r²SCAN+D3(BJ)-ATM run on CuLiNaF6 (space group P312) finished: density of electronic states g(E) within roughly 0.2 eV on either side of the Fermi level = 0.586 states/eV per atom, spin polarization around the Fermi energy = 100 %, maximum local spin moment = 0.639 Bohr magnetons
r2SCAN meta-GGA run on Nb4GaSb2 (space group I4/mcm), (101) surface, 4.5 Å film finished: density of electronic states g(E) within roughly 0.2 eV on either side of the Fermi level = 0.490 states/eV per atom
HSE12 run on L12 Pt3Zr(111) slab (space group Pm-3m), 4.6 Å thick finished: density of electronic states g(E) within roughly 0.2 eV on either side of the Fermi level = 0.583 states/eV per atom
mTASK run on AlIn2PAs2(10-10) slab (space group P-3m1), 13.4 Å thick finished: density of electronic states g(E) within roughly 0.2 eV on either side of the Fermi level = 0.196 states/eV per atom
DFT (PBEsol) run on Ni7W6(10-11) slab (space group R-3m), 4.0 Å thick finished: density of electronic states g(E) within roughly 0.2 eV on either side of the Fermi level = 1.166 states/eV per atom
r2SCAN meta-GGA run on In3Cu2Y3(10-10) slab (space group P-62m), 19.4 Å thick finished: density of electronic states g(E) within roughly 0.2 eV on either side of the Fermi level = 0.707 states/eV per atom
optB88-vdW run on PdTi2Ge2 (space group P4/mbm) finished: density of electronic states g(E) within roughly 0.2 eV on either side of the Fermi level = 0.693 states/eV per atom
DFT (PBEsol) run on Mo3TaTi(010) slab (space group Fmm2), 4.5 Å thick finished: density of electronic states g(E) within roughly 0.2 eV on either side of the Fermi level = 1.101 states/eV per atom
r2SCAN meta-GGA run on ZnAu2Ca2(100) slab (space group P4/mbm), 7.3 Å thick (remark: doubtful) finished: density of electronic states g(E) within roughly 0.2 eV on either side of the Fermi level = 0.619 states/eV per atom
DFT (PBEsol) run on ordered Zr0.8Ti0.2In(110) slab (space group P4/mmm), 8.7 Å thick finished: density of electronic states g(E) within roughly 0.2 eV on either side of the Fermi level = 1.034 states/eV per atom
rev-vdW-DF2 run on Zn3Ir2Ti3(10-10) slab (space group P-62m), 6.0 Å thick finished: density of electronic states g(E) within roughly 0.2 eV on either side of the Fermi level = 0.818 states/eV per atom
r²SCAN-L run on Pd5RuGeSi2(110) slab (space group Amm2), 6.9 Å thick finished: density of electronic states g(E) within roughly 0.2 eV on either side of the Fermi level = 0.485 states/eV per atom
HLE17 run on CuAu I(101) slab, 19.9 Å thick finished: density of electronic states g(E) within roughly 0.2 eV on either side of the Fermi level = 0.261 states/eV per atom
DFT (PBEsol) run on CaLa2Cu2O6 (space group I4/mmm), (101) surface, 3.7 Å film finished: density of electronic states g(E) within roughly 0.2 eV on either side of the Fermi level = 0.488 states/eV per atom
HISS run on Al3TaTi2(010) slab (space group Cmmm), 11.9 Å thick finished: density of electronic states g(E) within roughly 0.2 eV on either side of the Fermi level = 0.457 states/eV per atom
DFT (PBEsol) run on InRh2U2 (space group P4/mbm) finished: density of electronic states g(E) within roughly 0.2 eV on either side of the Fermi level = 2.304 states/eV per atom, spin polarization around the Fermi energy = 49.90 %, maximum local spin moment = 1.176 Bohr magnetons